crystal, symmetry, functional, result
Hf2Zr3Rh3, Immm, r2SCAN, g(E_F) 0.90 per eV per atom
monoclinic Eu₄B₄O₁₁F₂, C2/c, HSE06, calculated bandgap energy 2.82 eV
cubic Mg-Ta-Ni-Ir compound MgTaNiIr, F4̄3m, r2SCAN, formation enthalpy -0.44 eV/atom
C12H12O2S, P1, r2SCAN+rVV10, volume 9.6 Å^3/atom
monoclinic C₃H₅CuN₄S, P2₁/c, r2SCAN+rVV10, "linear pressure coefficient of E_g -2.0 meV/GPa; calculated bandgap volume deformation potential α_V 0.04 eV; calculated direct band gap deformation potential ∂E_g,dir/∂ln V 0.26 eV; bulk modulus (K) 18.9 GPa"
tetragonal ordered Cu₇In₀.₅Ga₀.₅, P4/mmm, r2SCAN, volume 12.2 Å^3/atom
Cr2Pd9Sb, P4/mmm, r2SCAN + spin-orbit coupling, magnetic anisotropy energy density -0.11 MJ/m³; magnetocrystalline anisotropy (MCA) -0.065 meV per magnetic atom
monoclinic CrRbP₂Se₂S₅, C2, r2SCAN+rVV10, m*_h (∥ [101]) 0.63 m_e; effective mass of holes in a direction inclined at 17° to [101̄] 34 m_e
tetragonal Sc-Ru-Ir compound Sc₅RuIr₄, P4/mmm, r2SCAN, ρ × λ (worst axis) 25.9 ×10⁻¹⁶ Ω m²
tetragonal TlSr₄Sb₃O, I4/mcm, r2SCAN+rVV10, ρ × λ (worst axis) 261 ×10⁻¹⁶ Ω m²
tetragonal strontium platinum gallium arsenide (Sr₂Pt₄GaAs₃), P4̄m2, r2SCAN, formation enthalpy -0.86 eV/atom
cubic Ti-Ni-Zn-Al compound TiNiZnAl, F4̄3m, r2SCAN, Im ε_inter at ħω = 0.5 eV 4.7; Im ε_inter at ħω = 0.75 eV 6.8; Im ε_inter at ħω = 1 eV 25; Im ε_inter at ħω = 1.25 eV 31; Im ε_inter at ħω = 1.5 eV 21; Im ε_inter at ħω = 2 eV 15
orthorhombic niobium molybdenum boride (Nb₃Mo₃B₄), Amm2, r2SCAN, g(E_F) 0.35 per eV per atom
cubic sodium lithium titanium sulfide (NaLi₃TiS₄), P4̄3m, HSE06, calculated bandgap energy 3.74 eV
3R-Lu₂CCl₂, -, r2SCAN+rVV10, bulk modulus 46 GPa
orthorhombic nickel monoaluminide, Pmmn, r2SCAN, Ni 3d electron count per atom (filled states) 9.0; occupied Ni 3d band center relative to the Fermi level -2.33 eV; Al 3p electron count per atom (filled states) 2.4; occupied Al 3p band center relative to the Fermi level -4.51 eV